We ran LDA on a (11-20) slab of Al4AsSb3 (No. 156) (d_slab = 6.4 Å) (remark: doubtful: it includes the strain energy of another functional's geometry) and found that its surface energy is 0.7 J/m².